Task: estimate the DFT-PBEsol result for K3MgCoBiO6 [C2].
Answer: D(E) averaged from about 0.4 eV below to about 0.4 eV above EF 0.314 states/eV per atom, spin polarisation in the vicinity of the Fermi level -58.02 %, max. Γ phonon freq. (computed cell) 487.9 cm-1, largest local spin magnetic moment μ_spin 2.639 μB and formation energy referenced to the C2/m phases of K3Mg2BiO6 and K3Co2BiO6 -1.929 meV atom⁻¹

Q: What does DFT (r2SCAN) give for Pd4Ag [No. 12]?
A: The D(E) averaged from about 0.4 eV below to about 0.4 eV above EF is 1.383 states/eV per atom.

Q: What does hybrid DFT (HSE06) give for La6InAgZn4 [No. 139] (+1.2% strain applied along the [001] axis)?
A: The D(E) averaged from about 0.4 eV below to about 0.4 eV above EF is 0.809 states/eV per atom.

Task: estimate the OFR2 result for Ti3ZnIn2 [P4/mmm].
Answer: D(E) averaged from about 0.4 eV below to about 0.4 eV above EF 0.896 states/eV per atom

Task: estimate the hybrid DFT (HSE06) result for ScHfIr2 [No. 12].
Answer: D(E) averaged from about 0.4 eV below to about 0.4 eV above EF 0.299 states/eV per atom

Task: estimate the DFT (r2SCAN) result for MgZn3Zr4Rh4 [No. 107] (-1.6% strain applied along the [001] axis).
Answer: D(E) averaged from about 0.4 eV below to about 0.4 eV above EF 0.586 states/eV per atom, elastic strain energy 1.793 meV atom⁻¹ and uniaxial tensile stress (negative in compression) -2.249 GPa

Task: estimate the DFT (r2SCAN) result for Hf8In [I4/mmm].
Answer: D(E) averaged from about 0.4 eV below to about 0.4 eV above EF 0.941 states/eV per atom and max. Γ phonon freq. (computed cell) 143.7 cm-1

Q: What does DFT (r2SCAN) give for Y4MnFeZn2C2 [I4/mmm]?
A: The D(E) averaged from about 0.4 eV below to about 0.4 eV above EF is 0.472 states/eV per atom, the spin polarisation in the vicinity of the Fermi level is -12.59 % and the largest local spin magnetic moment μ_spin is 2.693 μB.

Task: estimate the TM result for Zr3Sc3Ru2Pd4 [I4/mmm] (+1.6% biaxial strain in the (110) plane).
Answer: D(E) averaged from about 0.4 eV below to about 0.4 eV above EF 0.700 states/eV per atom

Q: What does DFT (r2SCAN) give for Pd3Se2 [No. 155]?
A: The D(E) averaged from about 0.4 eV below to about 0.4 eV above EF is 0.377 states/eV per atom and the max. Γ phonon freq. (computed cell) is 212.4 cm-1.

Q: What does AM05 give for TaTi2C3 [P-6m2]?
A: The D(E) averaged from about 0.4 eV below to about 0.4 eV above EF is 0.516 states/eV per atom.

Task: estimate the DFT-PBEsol result for Ag2Cu2Al5In3 [No. 42].
Answer: D(E) averaged from about 0.4 eV below to about 0.4 eV above EF 0.311 states/eV per atom, max. Γ phonon freq. (computed cell) 276.6 cm-1 and formation energy referenced to the P4/mmm phases of AgCuIn4 and AgCuAl4 48.67 meV atom⁻¹

Task: estimate the HSE06+D3(BJ) result for NbWS4 [No. 10].
Answer: D(E) averaged from about 0.4 eV below to about 0.4 eV above EF 0.357 states/eV per atom and max. Γ phonon freq. (computed cell) 438.8 cm-1

Q: What does hybrid DFT (HSE06) give for CuPbSeTe [Amm2]?
A: The D(E) averaged from about 0.4 eV below to about 0.4 eV above EF is 0.383 states/eV per atom.

Q: What does HSE12 give for ZrTi [No. 164] ((4,4) superlattice)?
A: The D(E) averaged from about 0.4 eV below to about 0.4 eV above EF is 0.634 states/eV per atom.

Task: estimate the DFT (LDA) result for A15 Nb3Bi.
Answer: D(E) averaged from about 0.4 eV below to about 0.4 eV above EF 0.704 states/eV per atom

Task: estimate the DFT (r2SCAN) result for CoNiAu2Sn8 [No. 139].
Answer: D(E) averaged from about 0.4 eV below to about 0.4 eV above EF 0.461 states/eV per atom, max. Γ phonon freq. (computed cell) 165.4 cm-1 and formation energy referenced to the P4/mmm phases of CoAuSn4 and NiAuSn4 -0.247 meV atom⁻¹

Task: estimate the optB88-vdW result for MgCdPd3Si [R3m].
Answer: D(E) averaged from about 0.4 eV below to about 0.4 eV above EF 0.279 states/eV per atom

Q: What does DFT-PBEsol give for Ba4InGa5Si2 [No. 44]?
A: The D(E) averaged from about 0.4 eV below to about 0.4 eV above EF is 0.581 states/eV per atom and the max. Γ phonon freq. (computed cell) is 293.2 cm-1.

Q: What does DFT-PBEsol give for Co2CuIn [No. 123] (remark: doubtful: it relaxed to a cell whose proportions differ from the given one's by over 8%)?
A: The D(E) averaged from about 0.4 eV below to about 0.4 eV above EF is 1.277 states/eV per atom, the spin polarisation in the vicinity of the Fermi level is -71.25 %, the max. Γ phonon freq. (computed cell) is 272.2 cm-1 and the largest local spin magnetic moment μ_spin is 1.202 μB.

Q: What does DFT (LDA) give for fluorite-type CoSi2 [Fm-3m]?
A: The D(E) averaged from about 0.4 eV below to about 0.4 eV above EF is 0.311 states/eV per atom.

Task: estimate the DFT (r2SCAN) result for BaSr7Au4 [P3m1].
Answer: D(E) averaged from about 0.4 eV below to about 0.4 eV above EF 0.742 states/eV per atom, max. Γ phonon freq. (computed cell) 110.9 cm-1 and formation energy referenced to the P-3m1 phases of Ba2Au and Sr2Au 2.340 meV atom⁻¹

Task: estimate the DFT (r2SCAN) result for Sn2SiGe4C [Cm].
Answer: D(E) averaged from about 0.4 eV below to about 0.4 eV above EF 0.137 states/eV per atom, max. Γ phonon freq. (computed cell) 540.0 cm-1 and formation energy referenced to the Cmm2 phases of Sn2Si5C and Sn2Ge5C -16.60 meV atom⁻¹

Task: estimate the optB88-vdW result for Ti3C2Ge [No. 194] (biaxial ε∥ = -0.8%, (0001) plane).
Answer: D(E) averaged from about 0.4 eV below to about 0.4 eV above EF 0.332 states/eV per atom

Q: What does r2SCAN+SOC give for Pd10MgZn [No. 12]?
A: The D(E) averaged from about 0.4 eV below to about 0.4 eV above EF is 1.057 states/eV per atom.

Task: estimate the DFT (r2SCAN) result for Al [No. 166].
Answer: D(E) averaged from about 0.4 eV below to about 0.4 eV above EF 0.209 states/eV per atom

Task: estimate the r2SCAN+SOC result for SrPdAl3 [No. 42].
Answer: D(E) averaged from about 0.4 eV below to about 0.4 eV above EF 0.421 states/eV per atom

Q: What does hybrid DFT (HSE06) give for MgYPdSi2 [No. 22]?
A: The D(E) averaged from about 0.4 eV below to about 0.4 eV above EF is 0.193 states/eV per atom and the max. Γ phonon freq. (computed cell) is 487.1 cm-1.

Task: estimate the vdW-DF3-opt1 result for Mg3Hf5ZrIn3 [No. 2].
Answer: D(E) averaged from about 0.4 eV below to about 0.4 eV above EF 0.840 states/eV per atom

Task: estimate the vdW-DF3-opt1 result for La6N4SeS [No. 12].
Answer: D(E) averaged from about 0.4 eV below to about 0.4 eV above EF 0.239 states/eV per atom

Q: What does MS-PBEl give for BaScAs [No. 129]?
A: The D(E) averaged from about 0.4 eV below to about 0.4 eV above EF is 0.918 states/eV per atom.

Task: estimate the DFT (LDA) result for W3Fe [No. 166].
Answer: D(E) averaged from about 0.4 eV below to about 0.4 eV above EF 0.789 states/eV per atom and largest local spin magnetic moment μ_spin 1.748 μB